Task: estimate the DFT-r2SCAN result for Mg4CdSe5 [P3m1].
Answer: modulus of elasticity in shear 17 GPa and Young's modulus (Y) 45 GPa

Q: What does the study of adsorption in HSE06 (starting from r2SCAN's structures) give for a (110)-oriented surface of orthorhombic Ba$_{2}$Nd$_{2}$Fe$_{4}$O$_{11}$ [Cmmm]?
A: The ΔE$_{ads}$(OH) at the HSE06 level is 0.32 eV.

Task: estimate the r2SCAN+rVV10 result for tetragonal TbMgSb [P4/nmm].
Answer: average volume per atom 25.8 Å³ per atom

Task: estimate the r2SCAN+U result for Co₃NaO₆ [C2].
Answer: formation energy -1.21 eV/atom

Task: estimate the DFT-r2SCAN result for interstitial F in Al8Ge [I4/mmm].
Answer: excess volume of the cell with one added F atom over the pristine cell 16.7 Å^3 and net spin moment change of the simulation cell after inserting one fluorine atom 0.00 μB

Task: estimate the band alignment (HSE06, as a correction to r2SCAN+rVV10) result for a (101)-oriented surface of monoclinic ZnZrNb$_{2}$O$_{8}$ [P2] (remark: a learned potential puts a cut that couldn't be used 0.21 J/m² lower).
Answer: lowest barrier to carrier injection from silicon with the HSE06 hybrid functional 0.70 eV, HSE06 hole barrier Φ$_{h}$ from Si at the lowest-energy surface 3.01 eV and HSE06 conduction band offset at the most stable surface relative to Si 0.70 eV

Task: estimate the r2SCANh result for Ba24RhSn7O40 [I-4].
Answer: formation energy -2.50 eV/atom

Task: estimate the DFT-r2SCAN result for orthorhombic Hf$_{4}$CN [Imma].
Answer: bulk modulus B 163 GPa

Q: What does r2SCAN+rVV10 give for tetragonal Bi$_{2}$FeO$_{6}$ [P4$_{2}$/mnm]?
A: The crystal density is 8.14 g/cm^3, the energy relative to the most stable decomposition products is 82 meV per atom, the cohesive energy of the solid is 4.20 eV/atom and the DOS(E$_{F}$) is 0.23 per eV per atom.

Task: estimate the DFT-HSE06 result for triclinic Bi$_{2}$S$_{6}$O$_{21}$ [P$\bar{1}$].
Answer: calculated E$_{g}$ (direct) 5.98 eV and calculated fundamental gap including spin–orbit effects 4.77 eV

Q: What does DFT (r2SCAN+U) give for spinel CoFe$_{2}$O$_{4}$ [Fd$\bar{3}$m] (start: r²SCAN+U)?
A: The r²SCAN+U bandgap before the G₀W₀ correction is 0.83 eV.

Task: estimate the the study of doping limits (r2SCAN+rVV10, against HSE06's band edges) result for rhombohedral MgCdTeSe [R3m].
Answer: n-type pinning energy below the CBM -0.129 eV and p-type dopability limit above the valence band edge -0.40 eV

Q: What does DFT-r2SCAN give for a (110)-oriented surface of cubic Re$_{2}$FeSn [F$\bar{4}$3m]?
A: The work function is 4.51 eV.

Task: estimate the DFT-r2SCAN result for the (0001) surface of Ti6CO2 [P-31m].
Answer: work function 4.03 eV

Q: What does a learned potential (on structures that it relaxed and DFT didn't) give for cubic Mg$_{2}$GeO$_{4}$ [Fd$\bar{3}$m] (ion: H, by: interstitial, directions: 3)?
A: The MLIP hydrogen interstitial migration energy for three-dimensional diffusion is 0.208 eV.

Task: estimate the r2SCAN+rVV10 result for monoclinic GdIBr$_{2}$ [C2/m].
Answer: E$_{exf}$ 10.2 meV Å⁻²

Q: What does DFT-r2SCAN give for orthorhombic HoTaN$_{2}$ [Pnma]?
A: The modulus of elasticity in shear is 159 GPa and the Young's modulus (Y) is 390 GPa.

Q: What does DFT-r2SCAN give for the neutral N vacancy in tetragonal Ca$_{2}$NiCoN$_{2}$ [P4$_{2}$/mnm] (N-rich conditions)?
A: The E$_{form}$ is 3.59 eV.

Task: estimate the DFT-HSE06 result for monoclinic AuPO$_{4}$ [C2/c].
Answer: calculated VBM–CBM gap 3.66 eV

Q: What does r2SCAN+rVV10 give for NiCu2Zn5 [P4/mmm]?
A: The crystal density is 8.62 g/cm^3, the energy relative to the most stable decomposition products is 31 meV per atom, the cohesive energy of the solid is 2.83 eV/atom and the DOS(E$_{F}$) is 0.31 per eV per atom.

Q: What does DFT-r2SCAN give for MgSc2Si2O8 [P21/c]?
A: The formation energy is -3.35 eV/atom.

Q: What does the study of adsorption in HSE06 (starting from r2SCAN+rVV10's structures) give for a (010)-oriented surface of wurtz-stannite Li$_{2}$CdGeS$_{4}$?
A: The H adsorption energy (HSE06) is 1.35 eV.

Task: estimate the DFT-PBEsol result for hexagonal Zr$_{3}$Ga$_{3}$C$_{5}$ [P6$_{3}$/mmc].
Answer: crystal density 6.65 g/cm^3, energy relative to the most stable decomposition products 239 meV per atom and DOS(E$_{F}$) 0.10 per eV per atom

Q: What does DFT-r2SCAN give for orthorhombic LaIr$_{2}$Ga$_{3}$ [Cmcm]?
A: The average volume per atom is 18.3 Å³ per atom.